Calculated properties

We ran r2SCAN+rVV10 on the reaction C6H6N* + H2O → aniline + OH* at a full inhibitor layer of aniline (bound by aniline → C6H6N* + ½ H2; 1.9 per nm²) on bare Ru(0001) (1.57 nm² cell) and found that its dTS(H–N) of the bond formed in the reaction is 1.23 angstrom, its O–H separation at the saddle point for the bond that breaks is 1.26 angstrom, its N–Ru separation at the saddle point for the bond that breaks is 2.19 angstrom, its smallest of the 7 scissile carbon–ruthenium bond distances at the transition state is 2.15 angstrom, its longest carbon–ruthenium distance in the transition state among the 7 such bonds broken in the reaction is 2.62 angstrom and its lower bound on the saddle-point imaginary frequency is 899 cm^-1. We ran rev-vdW-DF2 on a parallel bilayer of PtS2 on H-MoTe2 in AbA BcA stacking (anion positions in capital letters, lowest plane first, strained to remove the lattice mismatch) (remark: not checked against measurements; sensitive to the choice of valence shells) and found that its vertical separation between the closest atomic planes of neighboring layers is 3.004 angstrom.